crystal, space group, system, lab value, theory, result
BiInS2, P2_1/m, -, -, r²SCAN+rVV10, mass per unit volume 6.10 g/cm³; formation energy with respect to competing phases 23 meV per atom; cohesive energy Ec 3.39 eV per atom
rock-salt ScP, Fm-3m, -, "density = 3.365 g/cm³ (NaCl type, powder, x-ray density), cohesive energy = 1062 kJ/mol (heats of formation)", r²SCAN+rVV10, mass per unit volume 3.38 g/cm³; formation energy with respect to competing phases -273 meV per atom; cohesive energy Ec 5.59 eV per atom; electronic density of states at the Fermi level N(EF) 0.10 per eV per atom
RbPrB12O, Imm2, without spin polarization, -, r2SCAN, mass per unit volume 3.79 g/cm³; electronic density of states at the Fermi level N(EF) 0.022 per eV per atom
Ba4Sr3Zn, P4/mmm, -, -, r²SCAN+rVV10, mass per unit volume 3.44 g/cm³; formation energy with respect to competing phases 9 meV per atom; cohesive energy Ec 2.11 eV per atom; electronic density of states at the Fermi level N(EF) 0.71 per eV per atom
La2Zn5In, Amm2, -, -, PBEsol, mass per unit volume 7.29 g/cm³; formation energy with respect to competing phases 18 meV per atom; electronic density of states at the Fermi level N(EF) 0.44 per eV per atom
ZrSnS3, Pnma, -, "density = 4.302 g/cm³ (orthorhombic, calculated from X-ray cell)", r2SCAN, mass per unit volume 4.07 g/cm³; formation energy with respect to competing phases -18 meV per atom; cohesive energy Ec 4.85 eV per atom
LiBa2Sr, P4mm, -, -, r2SCAN, mass per unit volume 2.89 g/cm³; formation energy with respect to competing phases 15 meV per atom; cohesive energy Ec 1.86 eV per atom; electronic density of states at the Fermi level N(EF) 0.62 per eV per atom
Mg5Au2, P6_3/mmc, -, -, r2SCAN, mass per unit volume 6.18 g/cm³; formation energy with respect to competing phases 13 meV per atom; cohesive energy Ec 2.65 eV per atom; electronic density of states at the Fermi level N(EF) 0.35 per eV per atom
Ni21In2P6, Fm-3m, -, -, r2SCAN, mass per unit volume 8.23 g/cm³; formation energy with respect to competing phases -15 meV per atom; cohesive energy Ec 4.65 eV per atom; electronic density of states at the Fermi level N(EF) 0.39 per eV per atom
Sc3IrO6, R-3, -, -, r2SCAN, mass per unit volume 6.00 g/cm³; formation energy with respect to competing phases 73 meV per atom; cohesive energy Ec 6.64 eV per atom
Mg2ZrSn, P4/mmm, -, -, r2SCAN, mass per unit volume 5.07 g/cm³; formation energy with respect to competing phases 13 meV per atom; cohesive energy Ec 3.40 eV per atom; electronic density of states at the Fermi level N(EF) 0.38 per eV per atom
La2In, P-6m2, -, -, r2SCAN, mass per unit volume 6.53 g/cm³; formation energy with respect to competing phases 7 meV per atom; cohesive energy Ec 3.91 eV per atom; electronic density of states at the Fermi level N(EF) 0.74 per eV per atom